Formula & Space group & Case & Theory & Mean electron effective mass [electron masses] \\
\hline
Sc₂Sb₂S₃Se₃ & R3m, No. 160 & under an applied pressure of 1 GPa & PBE+D3(BJ) & 0.88 \\